Calculated properties

Within r²SCAN+rVV10, CsCdAsS3 (space group P21/c) is found to have a 11 component of the elastic stiffness tensor in Voigt notation of 30.8 GPa, a 12 component of the elastic stiffness tensor in Voigt notation of 4.7 GPa, a 13 component of the elastic stiffness tensor in Voigt notation of 15.4 GPa, a 22 component of the elastic stiffness tensor in Voigt notation of 43.1 GPa, a 23 component of the elastic stiffness tensor in Voigt notation of 12.5 GPa and a 33 component of the elastic stiffness tensor in Voigt notation of 36.3 GPa.
Within r2SCAN meta-GGA, 4H-zinc selenide is found to have a 11 component of the elastic stiffness tensor in Voigt notation of 108 GPa, a 12 component of the elastic stiffness tensor in Voigt notation of 48.9 GPa, a 13 component of the elastic stiffness tensor in Voigt notation of 37.1 GPa, a 33 component of the elastic stiffness tensor in Voigt notation of 123 GPa and a 44 component of the elastic stiffness tensor in Voigt notation of 25.4 GPa.
Within r2SCAN meta-GGA, AlLu3O6 (space group No. 148) is found to have a 11 component of the elastic stiffness tensor in Voigt notation of 312 GPa, a 12 component of the elastic stiffness tensor in Voigt notation of 110 GPa, a 13 component of the elastic stiffness tensor in Voigt notation of 130 GPa, a 33 component of the elastic stiffness tensor in Voigt notation of 238 GPa, a 44 component of the elastic stiffness tensor in Voigt notation of 75.5 GPa and a 14 component of the elastic stiffness tensor in Voigt notation of -8.3 GPa.
Within r2SCAN meta-GGA, InPt5 (space group No. 65) is found to have a 11 component of the elastic stiffness tensor in Voigt notation of 286 GPa, a 12 component of the elastic stiffness tensor in Voigt notation of 197 GPa, a 13 component of the elastic stiffness tensor in Voigt notation of 211 GPa, a 22 component of the elastic stiffness tensor in Voigt notation of 294 GPa, a 23 component of the elastic stiffness tensor in Voigt notation of 212 GPa and a 33 component of the elastic stiffness tensor in Voigt notation of 291 GPa.
Within r2SCAN meta-GGA, Al6RuFe5 (space group No. 10) is found to have a 11 component of the elastic stiffness tensor in Voigt notation of 289 GPa, a 12 component of the elastic stiffness tensor in Voigt notation of 110 GPa, a 13 component of the elastic stiffness tensor in Voigt notation of 50.6 GPa, a 22 component of the elastic stiffness tensor in Voigt notation of 243 GPa, a 23 component of the elastic stiffness tensor in Voigt notation of 93.2 GPa and a 33 component of the elastic stiffness tensor in Voigt notation of 273 GPa.
Au8Si (space group I4/mmm) was studied in r2SCAN meta-GGA (remark: elastically unstable), where its 11 component of the elastic stiffness tensor in Voigt notation equals 155 GPa, its 12 component of the elastic stiffness tensor in Voigt notation equals 137 GPa, its 13 component of the elastic stiffness tensor in Voigt notation equals 145 GPa, its 33 component of the elastic stiffness tensor in Voigt notation equals 153 GPa, its 44 component of the elastic stiffness tensor in Voigt notation equals 16.7 GPa and its 66 component of the elastic stiffness tensor in Voigt notation equals -1.7 GPa.
rubidium difluoroiodate (RbIO2F2) (space group No. 29) was studied in r2SCAN meta-GGA, where its 44 component of the elastic stiffness tensor in Voigt notation equals 11.8 GPa, its 55 component of the elastic stiffness tensor in Voigt notation equals 7.2 GPa and its 66 component of the elastic stiffness tensor in Voigt notation equals 10.1 GPa.
Within r²SCAN+rVV10, C10H20Cl2CuN4O10 (space group No. 2) is found to have a 24 component of the elastic stiffness tensor in Voigt notation of -9.4 GPa, a 25 component of the elastic stiffness tensor in Voigt notation of -3.4 GPa, a 26 component of the elastic stiffness tensor in Voigt notation of 3.6 GPa, a 34 component of the elastic stiffness tensor in Voigt notation of -8.4 GPa, a 35 component of the elastic stiffness tensor in Voigt notation of 6.2 GPa and a 36 component of the elastic stiffness tensor in Voigt notation of -2.3 GPa.
Within r²SCAN+U, trirutile VTa2O6 is found to have a 11 component of the elastic stiffness tensor in Voigt notation of 269 GPa, a 12 component of the elastic stiffness tensor in Voigt notation of 188 GPa, a 13 component of the elastic stiffness tensor in Voigt notation of 141 GPa, a 33 component of the elastic stiffness tensor in Voigt notation of 387 GPa, a 44 component of the elastic stiffness tensor in Voigt notation of 82.0 GPa and a 66 component of the elastic stiffness tensor in Voigt notation of 216 GPa.
Hf2TiFe3 (space group P4/mmm) was studied in r2SCAN meta-GGA, where its 11 component of the elastic stiffness tensor in Voigt notation equals 280 GPa, its 12 component of the elastic stiffness tensor in Voigt notation equals 72.7 GPa, its 13 component of the elastic stiffness tensor in Voigt notation equals 79.8 GPa, its 33 component of the elastic stiffness tensor in Voigt notation equals 353 GPa, its 44 component of the elastic stiffness tensor in Voigt notation equals 73.1 GPa and its 66 component of the elastic stiffness tensor in Voigt notation equals 80.3 GPa.
SnZn16Sc2 (space group No. 160) was studied in r2SCAN meta-GGA, where its 11 component of the elastic stiffness tensor in Voigt notation equals 157 GPa, its 12 component of the elastic stiffness tensor in Voigt notation equals 56.5 GPa, its 13 component of the elastic stiffness tensor in Voigt notation equals 56.8 GPa, its 33 component of the elastic stiffness tensor in Voigt notation equals 185 GPa, its 44 component of the elastic stiffness tensor in Voigt notation equals 60.1 GPa and its 14 component of the elastic stiffness tensor in Voigt notation equals 1.5 GPa.
Within r²SCAN+rVV10, C4H10N8NiS2 (space group C2/c) is found to have a 46 component of the elastic stiffness tensor in Voigt notation of -1.3 GPa.
Within r²SCAN+rVV10, HgI3 (space group No. 5) is found to have a 44 component of the elastic stiffness tensor in Voigt notation of 8.0 GPa, a 55 component of the elastic stiffness tensor in Voigt notation of 6.3 GPa, a 66 component of the elastic stiffness tensor in Voigt notation of 5.8 GPa, a 15 component of the elastic stiffness tensor in Voigt notation of 8.5 GPa, a 25 component of the elastic stiffness tensor in Voigt notation of -1.0 GPa and a 35 component of the elastic stiffness tensor in Voigt notation of -0.7 GPa.
Within r2SCAN meta-GGA, V4CSe5 (space group No. 12) is found to have a 46 component of the elastic stiffness tensor in Voigt notation of -4.4 GPa.
Within r2SCAN meta-GGA, PtNiHf4 (space group No. 97) is found to have a 11 component of the elastic stiffness tensor in Voigt notation of 201 GPa, a 12 component of the elastic stiffness tensor in Voigt notation of 174 GPa, a 13 component of the elastic stiffness tensor in Voigt notation of 100 GPa, a 33 component of the elastic stiffness tensor in Voigt notation of 217 GPa, a 44 component of the elastic stiffness tensor in Voigt notation of 20.8 GPa and a 66 component of the elastic stiffness tensor in Voigt notation of 7.7 GPa.
Within r2SCAN meta-GGA, CoSmC2 (space group No. 9) is found to have a 46 component of the elastic stiffness tensor in Voigt notation of 5.1 GPa.
Within r2SCAN meta-GGA, Nb2Sc (space group No. 139) is found to have a 11 component of the elastic stiffness tensor in Voigt notation of 177 GPa, a 12 component of the elastic stiffness tensor in Voigt notation of 76.2 GPa, a 13 component of the elastic stiffness tensor in Voigt notation of 69.1 GPa, a 33 component of the elastic stiffness tensor in Voigt notation of 156 GPa, a 44 component of the elastic stiffness tensor in Voigt notation of 16.1 GPa and a 66 component of the elastic stiffness tensor in Voigt notation of 63.2 GPa.
Zn3Co2Y2 (space group No. 12) was studied in r2SCAN meta-GGA, where its 44 component of the elastic stiffness tensor in Voigt notation equals 52.4 GPa, its 55 component of the elastic stiffness tensor in Voigt notation equals 44.1 GPa, its 66 component of the elastic stiffness tensor in Voigt notation equals 31.4 GPa, its 15 component of the elastic stiffness tensor in Voigt notation equals -7.7 GPa, its 25 component of the elastic stiffness tensor in Voigt notation equals 13.7 GPa and its 35 component of the elastic stiffness tensor in Voigt notation equals -7.1 GPa.
Within r2SCAN meta-GGA, AgCu7 (space group No. 65) is found to have a 11 component of the elastic stiffness tensor in Voigt notation of 213 GPa, a 12 component of the elastic stiffness tensor in Voigt notation of 147 GPa, a 13 component of the elastic stiffness tensor in Voigt notation of 94.7 GPa, a 22 component of the elastic stiffness tensor in Voigt notation of 170 GPa, a 23 component of the elastic stiffness tensor in Voigt notation of 137 GPa and a 33 component of the elastic stiffness tensor in Voigt notation of 232 GPa.
bismuth nickel manganese oxide (Bi2NiMnO6) (space group No. 146) was studied in r²SCAN+U, where its 15 component of the elastic stiffness tensor in Voigt notation equals 5.8 GPa.
Within r2SCAN meta-GGA, potassium dimolybdate (K2Mo2O7) (space group No. 2) is found to have a 24 component of the elastic stiffness tensor in Voigt notation of -12.0 GPa, a 25 component of the elastic stiffness tensor in Voigt notation of -2.7 GPa, a 26 component of the elastic stiffness tensor in Voigt notation of 3.3 GPa, a 34 component of the elastic stiffness tensor in Voigt notation of -1.8 GPa, a 35 component of the elastic stiffness tensor in Voigt notation of 3.5 GPa and a 36 component of the elastic stiffness tensor in Voigt notation of 5.3 GPa.
C12H18MnO14S2 (space group No. 2) was studied in r²SCAN+U+rVV10, where its 11 component of the elastic stiffness tensor in Voigt notation equals 43.9 GPa, its 12 component of the elastic stiffness tensor in Voigt notation equals 16.4 GPa, its 13 component of the elastic stiffness tensor in Voigt notation equals 26.7 GPa, its 22 component of the elastic stiffness tensor in Voigt notation equals 18.2 GPa, its 23 component of the elastic stiffness tensor in Voigt notation equals 14.8 GPa and its 33 component of the elastic stiffness tensor in Voigt notation equals 61.6 GPa.
Within r2SCAN meta-GGA, YSc2O4 (space group Cmcm) is found to have a 44 component of the elastic stiffness tensor in Voigt notation of 101 GPa, a 55 component of the elastic stiffness tensor in Voigt notation of 86.1 GPa and a 66 component of the elastic stiffness tensor in Voigt notation of 124 GPa.
Within r2SCAN meta-GGA, Bi2CoHf6 (space group No. 189) is found to have a 11 component of the elastic stiffness tensor in Voigt notation of 205 GPa, a 12 component of the elastic stiffness tensor in Voigt notation of 95.4 GPa, a 13 component of the elastic stiffness tensor in Voigt notation of 77.4 GPa, a 33 component of the elastic stiffness tensor in Voigt notation of 188 GPa and a 44 component of the elastic stiffness tensor in Voigt notation of 83.8 GPa.